First-principles data

Si(111) with a single hydrogen atom chemisorbed on each first-layer silicon atom, etch step (*Si)3Si(OCH3) + HF(g) → (*Si)2SiF(OCH3) + *SiH (HF breaking the Si-Si back bond), A<sub>cell</sub> = 1.15 nm² by transition-state theory on HSE06-D3(BJ)//r2SCAN+rVV10 (remark: r2SCAN+rVV10 missed its lab check on barriers) => common logarithm of the rate in s⁻¹ per empty site for crossing the barrier from the gas at 1 Torr and 25 °C -24.7, common logarithm of the rate in s⁻¹ per empty site for crossing the barrier from the gas at 1 Torr and 250 °C -12.9, common logarithm of the rate in s⁻¹ per empty site for crossing the barrier from the gas at 1 Torr and 600 °C -6.4, log₁₀[k(25 °C)/s⁻¹] for reaction from the adsorbed complex -21.4, log₁₀[k(250 °C)/s⁻¹] for reaction from the adsorbed complex -6.9, log₁₀[k(600 °C)/s⁻¹] for reaction from the adsorbed complex 0.9
substitutional Br at the Mo site 1.2 Å below the Si-terminated (10-11) surface of hexagonal MoSi<sub>2</sub>, Br moves off-site on relaxation by r2SCAN+rVV10 on rescaled rev-vdW-DF2 geometries (remark: the same calculation in rev-vdW-DF2 missed its lab check on pure metals; metastable, as the impurity lies lower away from the site; reference state: a host atom moved far off its site) => segregation energy ΔE<sub>seg</sub> referenced to a like site 4.6 Å beneath the surface (negative values favour this site) -5.14 eV
SiO<sub>2</sub>(101) (α-cristobalite, 4.9 single silanols/nm²), band of the O-H stretch of hydrogen-bonded OH bonded to Si (one mode per cell) at the reacting site before the step Zn-O-H* + HfCl4 → Zn-O-HfCl3* + HCl (earlier: ZnMe2 binds at O-H and loses Me as CH4, then H2O replaces the grafted group's Me with OH, releasing CH4), 1.6 nm² per periodic cell by rev-vdW-DF2 (remark: not checked against measurements) => out-of-plane IR intensity per cell 300 km/mol
hydroxylated α-Al<sub>2</sub>O<sub>3</sub>(0001) slab carrying 15.3 bridging OH groups per square nanometer of surface, C atom (bonded to H, O and 2 C; one of 3 alike) of intact adsorbed Al(OiPr)3, areal coverage of 0.73 per square nanometer by r2SCAN+rVV10 => r(C-H) 1.10 angstrom, r(C-O) 1.42 angstrom, bonded C–C distance 1.52 angstrom, height along the surface normal, measured from the adsorbate-free slab's topmost heavy atom 3.5 angstrom
PdAl [P213], interstitial Al by DFT (r2SCAN) (remark: this method missed its lab check on diffusion in compounds; its lowest form is Al on Pd's site plus Pd interstitial) => saddle-point energy relative to the unreconstructed defect 0.13 eV
TaN [#225], free-standing (100) slab, 0.22 nm thick,, 1-atom-thick layer by DFT (r2SCAN) (remark: magnetic here, unlike the bulk, perhaps spuriously) => electronic density of states at the Fermi energy, N(E<sub>F</sub>) 0.596 states/(eV atom)
amorphous mixed oxide of indium, gallium and zinc in the atomic proportions 1:4:1, O atom (bonded to 1 In, 2 Ga and 1 Zn at 1.91 to 2.16 Å), non-defective cell, melt-quench realization 6 by HSE06 on r2SCAN geometries (remark: such values missed their lab check; a learned potential made the glass) => C_Q(¹⁷O) -1.68 MHz
HfZrO<sub>4</sub> [#7], platinum on the hafnium site, polar orthorhombic phase, Hf and Zr in alternate (001) planes, charge -1, spin 1/2, about C1 symmetry, nucleus: Zr with 7 O at 2.03 to 2.28 Å, 3.22 Å from the atom with the most spin by hybrid DFT (HSE06) => spin-up minus spin-down electron count in the atom's Voronoi cell -0.003 electrons, d-orbital spin population in the atom's PAW sphere -0.002 electrons
pristine (0001) facet of β-phase Si<sub>3</sub>N<sub>4</sub>, surface Si atom (bonded to H and 3 N; 0.2 Å below the adsorbate-free surface's top heavy atom) beside reacted SiH3(NMe2) (split into C2H8NSi (on N and Si) and H (on Si)), areal coverage of 0.67 per square nanometer by r2SCAN on r2SCAN+rVV10 geometries (remark: the surface is metastable, as it has a lower form; other products may be lower) => ground-state QTAIM charge of Si 2.96 e, Q<sub>Bader</sub> of Si (final state, incl. core-hole charge) 2.68 e
pristine Pt(111), ordered monolayer of the phosphonic acid C6H7O3P (R-PO(OH)2 → RPO3H* + ½ H2, R = phenyl), packing density 4.28 molecules/nm², 2 per supercell by BEEF-vdW on rev-vdW-DF2 geometries (remark: not checked against measurements) => ΔE<sub>rxn</sub> per molecule (vs uncoated surface + gas, negative if favourable) -0.52 eV, work function Φ of the uncoated substrate 5.92 eV
amorphous mixed oxide of indium, gallium and zinc in the atomic proportions 2:1:3, O atom (bonded to 2 In and 2 Zn; 3.80 Å from the defect) at an O vacancy holding one H (charge -1; as H on metal; the missing O was bonded to 3 In and 1 Zn; nearest metals In at 2.0 Å, Zn at 2.4 Å, In at 2.4 Å, In at 2.5 Å and Zn at 2.9 Å) by HSE06 on r2SCAN geometries (remark: such values missed their lab check; a learned potential made the glass; metals trap two of the electrons, and in HSE06 such forms are almost never as stable as charge +1; includes a lasting rearrangement of the glass) => C_Q(¹⁷O) 3.98 MHz
a-InGaO (In:Ga = 1:2), O atom (bonded to 1 In and 2 Ga at 1.83 to 2.16 Å), non-defective cell, melt-quench realization 7 by HSE06 on r2SCAN geometries (remark: such values missed their lab check; a learned potential made the glass) => C_Q(¹⁷O) 4.32 MHz
amorphous mixed oxide of indium, gallium and zinc in the atomic proportions 2:3:1, In atom (bonded to 4 O and 2 H; to 6 O without the defect; 1.91 Å from the defect) at an O vacancy holding two H (charge 0; as two H on metals; the missing O was bonded to 1 In and 2 Ga; nearest metals Ga at 2.0 Å, In at 2.1 Å, Ga at 2.5 Å, In at 3.0 Å and Ga at 3.4 Å) by DFT (r2SCAN) (remark: such values missed their lab check, which had only other elements; a learned potential made the glass) => ¹¹⁵In quadrupolar coupling constant C_Q 349 MHz, quadrupolar asymmetry 0.74
amorphous HfO2 between Ti3AlC(001) electrodes, O atom (bonded to 1 Ti at 2.04 Å, 2 Hf at 2.12 to 2.20 Å and 1 La at 2.51 Å; bonded to the added La; 2.1 Å into the amorphous HfO2 from the electrode's outer plane) at La on Hf's site (2.7 Å into the amorphous HfO2 from the electrode's outer plane) in a stack by PBEsol ΔSCF on r2SCAN geometries (remark: atoms' shifts narrowly missed their lab check; one small model of the interface; the stack's own moments are left out) => defect-induced shift in the O 1s binding energy of the same atom -0.32 eV, initial-state contribution to the O 1s core-level shift relative to the same atom without the defect -0.34 eV, final-state term of ΔE<sub>B</sub>(O 1s) relative to the same atom in the defect-free model 0.02 eV
the reaction RuOF4* → RuOF3* + F* on Ru(0001) precovered with 5.9 CH3 per nm², 1.02 nm² cell by r2SCAN+rVV10//rev-vdW-DF2 (remark: the same calculation in rev-vdW-DF2 missed its lab check on clean surfaces' barriers; the saddle has no imaginary mode on a rigid slab; any barrier to entering the layer is left out) => TS energy vs. gas-phase reactant -4.57 eV
zinc-blende InP [F-43m], C on P's site next to C on P's site, charge +1, spin 1/2, about Cs symmetry, nucleus: In with 3 P at 2.55 to 2.60 Å, with the most spin, mean of 2 alike by DD-PBE0 on HSE06 geometries (remark: this charge is never the stable one) => spin-up minus spin-down electron count in the atom's Voronoi cell 0.165 electrons